* 6H-zinc(II) sulfide, P63mc starting geometry (form 1): LDA incompressibility 85 GPa [experimental value: ZnS (zincblende, F-43m): bulk modulus = 77.6 GPa]
* SrVS₃ (P6₃/mmc): MACE-MPA-0 (machine-learned potential) C11 61.94 GPa, C12 42.80 GPa, C13 22.88 GPa, C33 91.51 GPa, C44 -18.80 GPa
* CsCdF₂I (Pmmm), +0.5% isotropic strain within the (001) plane: PBEsol hole effective mass (harmonic mean over directions) 0.718 mₑ
* PbSn (R-3m), started as R3m: PBEsol cell volume per atom 30.1 Å3/atom